DFT results

crystal  symmetry  method  energy of mixing from MgGaAlO4 and ZnGaAlO4 in the Imma structure [meV/atom]
MgZnGa2Al2O8  Imm2  DFT-LDA  -3.623